DFT results

At the r²SCAN+rVV10 level, α-PbO2-phase TiO2 with 2 Sc on the Ti sublattice and 2 F on the O sublattice per 8-f.u. supercell (lowest arrangement found, stress-free, space group P-1) (remark: not checked against measurements; the α-PbO2-type cell's phonons weren't tested) shows an average distance from Ti to its bonded neighbors of 1.929 Å, a Ti effective coordination number of 5.4, an average distance from Sc to its bonded neighbors of 2.092 Å and a Sc effective coordination number of 5.9.

According to r²SCAN-D4/SMD//B3LYP-D4 with no outer waters and a literature proton hydration energy, the aqueous equilibrium [Hf(H2O)8]⁴⁺ ⇌ [Hf(OH)(H2O)7]³⁺ + H⁺ (remark: the same calculation in ωB97M-V/SMD missed its lab check; the method's mean absolute error on like measurements is 4.0 log units) has a −log₁₀ K_a (T = 25 °C) of -7.8.

According to r²SCAN+rVV10, a free-standing (001) film of 6 cation layers cut from β (C2/m) Ga2O3 (indexed on a 12.2 × 3.0 × 5.8 Å cell, 2×1 cell, with 1 × (O replaced by 2 Cl) on each face per 37 Å² cell) (remark: the same calculation in HSE06 missed its lab check; the k-mesh can miss a band edge) has an ionisation energy from the bulk band edge (mean of both faces) of 7.89 eV.

At the harmonic transition-state theory on RPBE//rev-vdW-DF2 level, the bond scission of adsorbed AlH(CH3) that gives AlH* and CH3* on the Al-terminated (100) surface of RuAl shows a log10 of the forward rate constant in s⁻¹ at 200 °C of 6.8, a log10 of the forward rate constant in s⁻¹ at 300 °C of 7.9, a log10 of the forward rate constant in s⁻¹ at 400 °C of 8.6 and a 300 °C reverse rate constant per site at unit coverages, log10(k/s⁻¹) of 8.2.

According to HSE06 hybrid DFT, Cl_O in B-niobium(V) oxide (on the 8f site with 2 Nb neighbours at a mean 1.94 Å) (remark: the host's gap is unsure; this method missed its lab check) has a donor level (+1/0) above E_v of 3.61 eV and a donor level (+1/0) below E_c of 0.56 eV.

At the r²SCAN-D4/SMD//B3LYP-D4 level, Si-Si bond cleavage in Si(SiH3)2F-SiH3 (a cluster model of silicon) by HF in aqueous solution (3 further explicit waters, etchant at 1 mol/L, associative path) (remark: this method missed its lab check; the vibrations don't confirm a saddle) shows a G_rel(TS2) for Si-Si scission and H transfer (T = 25 °C, isolated reactants = 0) of 90.1 kJ mol⁻¹.

At the B2GP-PLYP-D3(BJ)//ωB97X-D3(BJ) level, the gas-phase dissociative electron attachment e⁻ + (SiH2O)3 → H5O3Si3⁻ (SMILES O1[SiH]O[SiH2]O[SiH2]1) + H (parent molecule: cyclotrisiloxane) (remark: not checked against measurements) shows a thermochemical reaction threshold ΔE(0 K) of 2.36 eV.

At the B2GP-PLYP-D3(BJ)//ωB97X-D3(BJ) level, the gas-phase dissociative electron attachment e⁻ + TeHF → TeF⁻ + H (remark: not checked against measurements) shows a thermochemical reaction threshold ΔE(0 K) of 0.45 eV.

At the rev-vdW-DF2 with HSE06 band edges level, Gd on Zr's site in ZrSiO4 (space group I41/amd) (with the pure elements as reservoirs) (remark: the guest's 4f shell is frozen; not checked against measurements) shows a formation energy with the Fermi level at midgap of 0.88 eV and an energetically most favorable charge state, Fermi level halfway between VBM and CBM of -1 e.

According to r²SCAN+rVV10, P42/nmc ZrO2 containing 3.12 cation% La, 3.12 cation% Gd and compensating vacancies on 1.56% of O sites (stress-free, one quasi-random Zr30LaGdO63 cell) (remark: not checked against measurements) has a Hill average of the bulk modulus, K_H of 186 GPa and a Hill-averaged shear modulus of 70 GPa.

At the r²SCAN-D4//PBE0-D3(BJ) level, the gas-phase reaction Mo(NEt2)5 → MoH(NEt2)4 + EtN=CHMe (remark: not checked against measurements) shows a one-step enthalpic barrier at 298 K of 153.6 kJ mol⁻¹.

According to ωB97M-V//r²SCAN+rVV10, the ligand transfer F* + SiHCl(CH3)2 → Cl* + SiHF(CH3)2, which hands Cl to a top Al atom (originally bonded to 5 F) on 5-fold site of α-AlF3(01-12) (1.92 nm² cell) (remark: not checked against measurements; the ligand ends on another atom) has an energy of the separated products relative to the separated reactants of -0.07 eV and a product desorption energy of 0.91 eV.

According to transition-state theory on r²SCAN+rVV10, the reaction Ta-N + H2O → Ta-OH + H-N of one molecule with one Ta-N bond in amorphous Ta3N5 (at one 2.06 Å bond picked for a low transition state, with the attacked Ta bonded to 6 N, and the leaving N to 3 Ta at angles of 103° and 119° to the bond) (remark: not checked against measurements; a learned potential made the glass; other bonds change too; includes the molecule's move from another atom, where it may react more easily; the attacked bond doesn't fully break; no tunnelling or back reaction) has a log10 of the frequency factor in s⁻¹ at 25 °C, zero-point term included of 14.8, a log10 of the frequency factor in s⁻¹ at 400 °C, zero-point term included of 13.9 and a log10 of the frequency factor in s⁻¹ at 900 °C, zero-point term included of 13.7.

According to r²SCAN on HSE06 geometries, interstitial Ti in β-Si3N4 (space group P63/m) (charge 0, spin 1, about Ci symmetry, nucleus: Si with 4 N at 1.72 to 1.75 Å, 2.8 Å from the atom with the most spin, mean of 2 alike) (remark: this charge is never the stable one) has a Voronoi spin population of the atom of 0.028 electrons.

At the r²SCAN+rVV10 level, ZrCl4 adsorbed on Ge(100)-(2×1), with one OH and one H on each dimer, and every OH on the same side of the row (coverage 0.78 per nm², intact) (remark: not checked against measurements; at best metastable, as a reacted form is lower in r2SCAN+rVV10) shows a binding energy to the surface (negative if bound) of -1.63 eV.

According to r²SCAN with semicore states, an O atom (bonded to 2 In and 1 Ga at 1.91 to 2.12 Å) in amorphous In-Ga mixed oxide with a molar In-to-Ga ratio of 1:1 (defect-free, quenched sample 2) (remark: such values missed their lab check; a learned potential made the glass) has a ¹⁷O quadrupole coupling C_Q (eQV_zz/h) of 5.91 MHz.

At the r²SCAN+rVV10//rev-vdW-DF2 level, Mo((CH3)3CN)(N(CH3)2) adsorbed on Mo(111) (remark: the same calculation in rev-vdW-DF2 missed its lab check) shows a formation energy ΔE_f with respect to solid molybdenum and gaseous CH4, NH3 and H2 of 1.73 eV.

At the ωB97X-D3(BJ) level, gaseous HfCl3(SMe)⁺ (doublet, cation of: trichloro(methanethiolato)hafnium) shows a Hirshfeld charge of the hafnium atom of 0.74 e, a Hirshfeld charge q(Cl) per atom of -0.08 e, a Hirshfeld charge on the methanethiolato ligand of 0.50 e, a Hirshfeld ρ_s(Hf) of 0.03, a Hirshfeld spin population on each Cl atom of 0.02 and a Hirshfeld spin population on the methanethiolato ligand of 0.94.

According to RPBE, a 5-atom tantalum nucleus on clean TiN(111) (Ti-terminated) (unreacted with the surface) (remark: the same calculation in r2SCAN+rVV10 missed its lab check; the slab's magnetism may be an artefact) has an energy of the heaped or upright form less the flat-lying form of 0.86 eV.

At the r2SCAN meta-GGA level, an O atom (bonded to 1 In, 1 Ga and 2 Zn at 1.86 to 2.20 Å) (the lower in coupling of 2 such) in amorphous In-Ga-Zn oxide (In:Ga:Zn = 2:1:3) (defect-free, quenched sample 2) (remark: such values missed their lab check; a learned potential made the glass) shows a ¹⁷O quadrupole coupling C_Q (eQV_zz/h) of -2.57 MHz and an asymmetry parameter η of the electric field gradient tensor of 0.43.

At the rev-vdW-DF2 with HSE06 band edges level, B_Hf in HZO (space group Cmmm) (with the pure elements as reservoirs) (remark: not checked against measurements) shows a formation energy with the Fermi level at midgap of 5.81 eV and an energetically most favorable charge state, Fermi level halfway between VBM and CBM of -1 e.

According to r²SCAN+rVV10, TiBr4 adsorbed on the clean, buckled-dimer Si(100)-p(2×2) surface (coverage 0.85 per nm², reacted: split into TiBr3 (on Si) and Br (on Si), 1 Br-Ti bond opened) (remark: this method missed its lab check; other products may be lower) has an energy of reactive adsorption from the gas phase, negative for exothermic adsorption of -2.42 eV.

At the PBEsol on r²SCAN geometries level, substitutional sodium on an tungsten site in a-W2N (mean over sites) (remark: not checked against measurements; a learned potential made the glass; only 1 site gave a value; sites were chosen for an easy hop of the host's atom) shows an energy gained on bringing a W vacancy from far away to a neighbouring site of 0.60 eV, a ΔE‡ for the hop into a neighboring W vacancy of 0.21 eV and a Q − Q_self for the vacancy hop, with W as the self-diffusing atom (barrier difference less binding) of -1.99 eV.

At the ωB97X-D3(BJ) level, gaseous Me2SO2⁺ (doublet, cation of: dimethyl sulfone) shows a lowest Hirshfeld spin population on a single O atom of -0.01 and a maximum Hirshfeld atomic spin population for O of 0.80.

According to r²SCAN on r²SCAN+rVV10 geometries, an isolated slab with 5 metal-atom layers built from bulk P42/nmc ZrO2 in the (101) orientation (indexed on a 3.6 × 3.6 × 5.2 Å cell, with 4 H2O taken up on each face per 45 Å² cell) (remark: not checked against measurements; sensitive to the arrangement of H) has a magnitude of the vacuum potential step across the slab of 0.00 eV.

At the transition-state theory on HSE06-D3(BJ)//r²SCAN+rVV10 level, the reaction O-H* + MoCl5 → O-MoCl4* + HCl at a full inhibitor layer of (dimethylamino)trimethylsilane (bound by SiMe3(NMe2) + H* → SiC3H9* + C2H7N; 3.9 per nm²) on non-crystalline Ta2O5 with 4.7 surface OH groups per square nanometer (1.27 nm² cell, gas at 10 Pa) (remark: not checked against measurements; a surface atom is drawn up, over an unknown barrier; from a constrained structure, not a true saddle; one patch of a glass that a learned potential made; the final products' energy is unknown; the slab has a lower form; with estimated vibrations) shows a log10 of the net rate per site in s⁻¹ at 250 °C, ignoring competing reactions of -36.0, a log10 of the net rate per site in s⁻¹ at 400 °C, ignoring competing reactions of -28.0 and a log10 of the net rate per site in s⁻¹ at 550 °C, ignoring competing reactions of -23.0.

According to ωB97X-D3(BJ), gaseous Te(OH)(OEt)⁺ (doublet, cation of: ethoxo(hydroxo)tellurium) has a Hirshfeld charge of the tellurium atom of 0.90 e, a charge on the hydroxy group from Hirshfeld population analysis of 0.00 e, a Hirshfeld fragment charge of the ethoxido ligand of 0.10 e, a Hirshfeld ρ_s(Te) of 0.72, a Hirshfeld spin density on the hydroxide ligand of 0.09 and a Hirshfeld spin population on the ethoxy ligand of 0.19.

At the r²SCAN + SOC + Boltzmann transport level, VRh3 (space group Pm-3m) (remark: the same calculation in r2SCAN missed its lab check) shows a ρ_ph(295 K) of 10.5 micro-ohm cm, a ρ_ph(373 K) of 13.7 micro-ohm cm and a ρ_ph(673 K) of 25.5 micro-ohm cm.

At the r²SCAN+rVV10 level, a free-standing (011) film of 12 cation layers cut from antipolar orthorhombic (Pbca) HfO2 (indexed on a 10.0 × 5.2 × 5.0 Å cell, bare) (remark: not checked against measurements) shows an effective CN in cation plane 1, numbered from the surface inward and averaged over both faces of 4.8, an effective CN in cation plane 2, numbered from the surface inward and averaged over both faces of 6.25, an effective CN in cation plane 3, numbered from the surface inward and averaged over both faces of 6.8, an effective CN in cation plane 4, numbered from the surface inward and averaged over both faces of 6.8, an effective CN in cation plane 5, numbered from the surface inward and averaged over both faces of 6.9 and an effective CN in cation plane 6, numbered from the surface inward and averaged over both faces of 6.9.

According to PBE0-D3(BJ)//ωB97X-D3(BJ), the gas-phase ion-pair formation e⁻ + Ir(C5Me5)(CO) → Ir(C5Me5)⁻ + CO⁺ + e⁻ (remark: not checked against measurements; a ground state's spin is unsure) has a thermochemical reaction threshold ΔE(0 K) of 16.24 eV.

At the RPBE level, W_5 on clean Ta-terminated θ-TaN(0001) (lowest form found, unreacted with the surface) (remark: the same calculation in r2SCAN+rVV10 missed its lab check; a larger cell may hold a lower, longer shape) shows an energy gain per atom on clustering of isolated adatoms (positive if clustering is favourable) of 0.59 eV, an energy cost of splitting off one atom as an isolated adatom of 0.37 eV, a per-atom energy with the bulk metal as zero of 1.07 eV, a binding energy per atom relative to free atoms (positive = bound) of 6.58 eV and a ΔE of fission into supported clusters of size 3 and 2 of 0.71 eV.

At the optB88-vdW//rev-vdW-DF2 level, the (001) surface plane of vanadium trialuminide (space group I4/mmm) (outer planes as cut: Al2/AlV/Al2/AlV at depths of 0.0/2.1/4.1/6.2 Å, axes: 3.8 × 3.8 × 8.3 Å) (remark: not checked against measurements) shows a surface energy γ (at mid-range chemical potentials) of 1.76 J/m².